Simulation summary

Q: What does PET-OMat-S (machine-learned potential) give for ordered Sc₀.₅Al₀.₅N in R3̄m, no. 166 (R-3m order with 38% unlike pairs)?
A: The ΔE relative to the R3̄m ordered structure (25% unlike pairs) is -2.369 meV per atom.

Q: What does DFT-LDA give for TaNbCN in R3m (remark: doubtful: it includes the strain energy of another functional's geometry)?
A: The ΔE relative to the R3̄m ordered structure (25% unlike pairs) is -6.612 meV per atom.